{"compound": "rutile HfO2", "space_group": "P42/mnm", "method": "PET-MAD-S 1.6 (machine-learned potential)", "energy relative to the Pca21 phase [meV per atom]": 19.74}